Simulation summary

CsCOF3 (P21/c)
functional: the Bethe-Salpeter equation for an X-ray absorption spectrum (on r²SCAN's bands)
BSE absorption cross-section at the first C K-edge peak: 21.5 Mb

Rb2CN2 (C2/m)
functional: the Bethe-Salpeter equation for an X-ray absorption spectrum (on r²SCAN's bands)
BSE absorption cross-section at the first C K-edge peak: 12.4 Mb

Ho2CF2 (P-3m1)
functional: the Bethe-Salpeter equation for an X-ray absorption spectrum (on r²SCAN's bands)
BSE absorption cross-section at the first C K-edge peak: 2.30 Mb

Pr2CF2 (P-3m1)
functional: the Bethe-Salpeter equation for an X-ray absorption spectrum (on r²SCAN's bands)
BSE absorption cross-section at the first C K-edge peak: 2.60 Mb

AuCN (P6mm)
functional: the Bethe-Salpeter equation for an X-ray absorption spectrum (on r²SCAN's bands)
BSE absorption cross-section at the first C K-edge peak: 9.70 Mb